Calculated properties

When an F atom (in a molecule with no bond to the surface; bonded to I; F-I 1.89 Å; one of 4 alike) of intact adsorbed IF5 on (101) face of alpha-cristobalite SiO2 carrying 4.9 hydroxyls per square nanometre as single silanols (surface concentration Γ = 0.61 nm⁻²) is calculated with r2SCAN ΔSCF on r2SCAN+rVV10 geometries (remark: its lab check passed, but had no case like this), the F 1s core ionization energy (relative to the vacuum level of the surface with no adsorbate, calibrated using one experimental peak) is 691.65 eV.